Simulation summary

According to r²SCAN+rVV10, an F atom (bonded to Hf of the surface) of intact adsorbed ClF3 on F-terminated m-HfO$_2$($\bar{1}$11) (18.3 F nm⁻²) (adsorption density 0.76 nm⁻²) (remark: the surface is metastable, as it has a lower form; partly dissociated, with a bond stretched by over 18%; a bond of the surface opens) has a F–Hf bond length to the surface of 2.10 angstrom and a z − z(top heavy atom of the adsorbate-free surface) of -0.1 angstrom.